Calculated properties

DFT (PBEsol) gives SnZnO3 (R32) (started as R32) a bulk modulus B of 170 GPa. DFT (PBE) predicts that ordered Zr0.5Ti0.5Si (Pmm2) has a D(E) averaged from about 0.2 eV below to about 0.2 eV above E_F of 0.530 states/eV per atom and an average Fermi velocity of 4.233 10⁵ m/s. DFT-LDA gives GaIn2N3 (P-3m1) (+1.5% biaxial strain in the (10-10) plane) an E_strained − E_unstrained of 5.202 meV/atom and an average in-plane stress (σ_xx + σ_yy)/2 (tensile > 0) of 5.043 GPa. PBE+U predicts that Co4Cr3CaO12 (Im-3) has a magnetization M of 0.8 μB/atom. PBE+D3(BJ) gives ReMo2NbS8 (P-6m2) a lattice parameter a of 3.201 Å, a length of lattice vector c of 23.71 Å, a ρ_calc of 5.742 g/cm^3, a mean nearest-neighbor separation of 2.412 Å, a shortest center-to-vertex distance in the Mo coordination polyhedron of 2.409 Å and a longest center-to-vertex distance in the Mo coordination polyhedron of 2.415 Å. DFT (PBE) predicts that Sc2HfCoB4 (C2/m) has a volume per atom of 13 Å³/atom. SCAN predicts that VHfO4 (Pc) (-3% biaxial strain in the (001) plane) has a magnetization M of 0.2 μB/atom. DFT (PBE) gives MoNbO5 (Amm2) (remark: doubtful) a magnetization M of 0.1 μB/atom. SevenNet-l3i5 (machine-learned potential) gives NiBaSe2 (R-3m) a formation energy from the elements of -0.8 eV per atom. HSE06 hybrid DFT predicts that V2BiGdO8 (I-4m2) has a magnetization M of 0.6 μB/atom. DFT (PBE) predicts that a sheet of WSSe (+1% biaxial strain in its plane) (remark: without LO-TO splitting) has a highest-frequency Γ mode without LO–TO splitting of 404 1/cm. DFT (PBE) predicts that a two-dimensional structure of MoNbS4 has an electron affinity χ of 5.8 eV.